{"compound": "β-Si3N4(0001) with 6.0 NH2 and 6.0 NH per nm²", "system": "C atom (in a molecule with no bond to the surface; bonded to N and 3 C; one of 2 alike) of intact adsorbed Mo(NtBu)2(NMe2)2, coverage 0.67 per nm²", "method": "r2SCAN on r2SCAN+rVV10 geometries", "Q_Bader of C (ground state) [e]": 0.47, "C Bader charge (core-hole state, incl. hole charge) [e]": -0.66, "Bader electrons gained by the adsorbate upon core-hole creation (overestimates the charge transfer)": 0.05}
{"compound": "fluorinated alpha-Al2O3(0001), 10.2 F/nm²", "system": "ligand transfer F* + AlCl(CH3)2 → CH3* + AlFCl(CH3), which hands CH3 to a top Al atom (originally bonded to 2 O and 2 F; already with 1 CH3 in place of as many F), 1.37 nm² cell", "method": "r2SCAN+rVV10", "remark": "this method missed its lab check on barriers; a higher saddle may lie on the way; a lower path may exist; the saddle may be that of another motion; the starting surface has a lower form", "reaction barrier with respect to the adsorbed reactant [eV]": 2.09, "ETS relative to the separated reactants [eV]": 0.40, "backward barrier from the adsorbed product state [eV]": 0.85}
{"compound": "non-crystalline In-Zn oxide of metal composition In:Zn = 1:1", "system": "O atom (bonded to 4 Zn; 2.86 Å from the defect) at interstitial H (charge -1; as H on metal; nearest metals Zn at 1.6 Å, In at 2.0 Å, Zn at 2.4 Å, Zn at 2.7 Å and Zn at 3.1 Å)", "method": "DFT-r2SCAN", "remark": "not checked against measurements; a learned potential made the glass; usually not the lowest form at this charge; includes a lasting rearrangement of the glass; without the cell's charged background, about 0.2 eV higher per unit of positive charge; with the core hole its sign may differ", "initial-state ΔBE(O 1s) vs. the O mean in the defect-free film [eV]": -0.15, "O 1s binding energy shift without final-state effects, relative to the same atom in the absence of the defect [eV]": -0.08}
{"compound": "H-saturated Ge(100)-(2×1) dimer surface, one H per dimer atom", "system": "reaction Ge-H* + MgCp2 → Ge-Mg(C5H5)* + CpH (ligand exchange on a hydrogen-ended surface), 1.28 nm² cell", "method": "r2SCAN+rVV10", "remark": "not checked against measurements", "E_ads of the unreacted molecule (negative = bound) [eV]": -0.48, "E(separated products) − E(separated reactants) [eV]": 0.44, "energy change from separated reactants to products still adsorbed on the surface [eV]": -0.07, "product desorption energy [eV]": 0.51}
{"compound": "gaseous Lu(OH)2", "system": "name: dihydroxolutetium", "method": "binary-encounter-Bethe (BEB) theory on G0W0 levels//ωB97X-D3(BJ)", "remark": "not checked against measurements", "maximum total EI cross section [Å²]": 8.74, "electron kinetic energy at the ionisation cross-section peak (E_peak) [eV]": 88}
{"compound": "protolytic elimination of HCl from RhCl3 + H2O2 to form Rh(OOH)Cl2 in the gas phase", "method": "ωB97M-V//ωB97X-D3(BJ)", "remark": "this method missed its lab check on transition metals' reaction enthalpies; a ground state's spin is unsure", "298 K reaction enthalpy [kJ/mol]": -9.5, "Gibbs free energy change for the reaction at 100 °C and 1 bar [kJ/mol]": -1.9, "Gibbs free energy change for the reaction at 200 °C and 1 bar [kJ/mol]": -0.2, "Gibbs free energy change for the reaction at 300 °C and 1 bar [kJ/mol]": 1.4, "Gibbs free energy change for the reaction at 400 °C and 1 bar [kJ/mol]": 2.8}
{"compound": "short-circuited TiN(111)/Al0.67Sc0.33N(0001)/TiN(111) capacitor with a wurtzite film and Ti-terminated electrodes", "system": "8 cation planes thick, ordered alloy with zigzag chains of the rarer cation, rock-salt TiN strained to fit the film, abrupt single-domain model, polarized from bottom to top, with one N vacancy in the layer of cation plane 3 from the bottom, one per 55 Å², neutral cell", "method": "RPBE on r2SCAN+rVV10 geometries", "remark": "not checked against measurements; the electrode is strained by up to 5.6%", "uncorrected vacancy formation energy referenced to N2 at 0 K [eV]": 3.77}
{"compound": "H diffusion along the coincidence interface of Ru(0001) with Ta-terminated WC-type TaN(0001)", "system": "matched at 16:13 surface cells, rotated by 13.9°, TaN strained by 2.2% and 2.2%", "method": "RPBE", "remark": "the same calculation in r2SCAN missed its lab check; an idealized interface", "activation energy for diffusion along [2-1-10] (including any defect formation energy) [eV]": 0.79, "activation energy for diffusion along [01-10] (including any defect formation energy) [eV]": 0.79, "minimum activation energy over directions, referenced to bulk diffusion [eV]": 0.30, "activation energy of the triple product sδD_gb minus that of bulk diffusion (easiest direction) [eV]": -0.17}
{"compound": "monoclinic hafnium(IV) oxide", "space_group": "P21/c, no. 14", "system": "indium substituting for hafnium paired with tin substituting for hafnium, charge -1, atom: Sn with 7 O at 2.04 to 2.43 Å, part of the defect", "method": "HSE06 ΔSCF on r2SCAN geometries", "remark": "such values missed their lab check, which had only other elements", "ΔEB(Sn 3d) relative to Sn_Hf (q = 0) [eV]": -0.24}
{"compound": "solid W(C3H6N2)(CO)5 (C3H6N2 has SMILES [C-]1=[NH+]CCN1)", "system": "molecular crystal, space group P-1, 2 formula units per primitive cell", "method": "r2SCAN-D4//rev-vdW-DF2", "remark": "the same calculation in rev-vdW-DF2 missed its lab check on differences between like compounds; melting and decomposition are ignored; this method overstates metal-organics' vapor pressures, on average over tenfold; a very soft mode may overstate the entropy and pressure", "log10 of the vapor pressure in Pa at 75 °C": 0.3}
{"compound": "amorphous Ta3N5", "system": "one He atom", "method": "transition-state theory on r2SCAN on r2SCAN+rVV10 geometries", "remark": "not checked against measurements; a learned potential made the glass; uncertain by an order of magnitude or more; a real film may be far more permeable", "log10 P (P in mol m⁻¹ s⁻¹ Pa⁻¹, dilute gas, 25 °C, median of 5 cells)": -45.2, "log10 P (P in mol m⁻¹ s⁻¹ Pa⁻¹, dilute gas, 200 °C, median of 5 cells)": -33.5, "log10 P (P in mol m⁻¹ s⁻¹ Pa⁻¹, dilute gas, 400 °C, median of 5 cells)": -27.6}
{"compound": "the reaction MoCl5(g) + 5/8 Si2H6(g) → Mo(s) + 5/4 SiCl4(g) + 15/8 H2(g)", "method": "ωB97M(2) with measured sublimation enthalpies", "remark": "the same calculation in ωB97M-V missed its lab check", "ΔH_rxn(298 K) [eV]": -4.70}
{"compound": "non-crystalline Ga-Zn oxide of metal composition Ga:Zn = 1:5", "system": "O atom (neighbours Ga at 1.85 Å (which has 4 O), Zn at 1.93 Å (4 O), Zn at 2.08 Å (4 O); 2.67 Å from the defect) at interstitial H (charge -1; as H on metal; nearest metals Zn at 1.6 Å, Zn at 1.7 Å, Zn at 2.8 Å, Zn at 3.1 Å and Zn at 3.2 Å)", "method": "LAK on r2SCAN geometries", "remark": "such values missed their lab check; a learned potential made the glass; usually not the lowest form at this charge; includes a lasting rearrangement of the glass", "nuclear quadrupole coupling constant C_Q of ¹⁷O [MHz]": 5.29, "asymmetry ηQ of the quadrupole coupling tensor": 0.68}
{"compound": "Al3Os2", "space_group": "I4/mmm, no. 139", "system": "freestanding 1.76-nm-thick (110)-oriented thin film, 8 atomic layers", "method": "RPBE on rescaled r2SCAN geometries", "remark": "not checked against measurements", "per-atom excess energy E_exc vs. bulk (0 K) [eV per atom]": 0.198, "excess energy normalized by the nominal surface area at 0 K [J/m²]": 1.99}
{"compound": "aqueous conversion of [Sn(HPO4)(OH)3(H2O)2]⁻ (octahedral, singlet, ligand bound by 1 phosphoryl O, protonated at phosphoryl O) to [Sn(H2PO4)(OH)4]⁻ (trigonal bipyramidal, singlet, ligand bound by 1 phosphoryl O, protonated at phosphoryl O ×2)", "system": "balanced by liquid water; ligand, in any protonation state: phosphate", "method": "PBE0-D3(BJ)/SMD//B3LYP-D4 with no outer waters", "remark": "not checked against measurements", "standard Gibbs energy difference (products − reactants) at 25 °C [kJ/mol]": 1.7}
{"compound": "initially unpassivated, dimerized diamond (100) in the symmetric (2×1) structure, after adsorbing 4.0 chlorine atoms per nm²", "system": "reaction HCl(g) → Cl(surface) + 1/2 H2(g), 1.01 nm² cell", "method": "rev-vdW-DF2//r2SCAN+rVV10", "remark": "r2SCAN+rVV10 missed its lab check on metals; r2SCAN+rVV10's magnetism here may be an artefact", "mean energy change of the reaction on going from zero to this coverage [eV]": -1.27}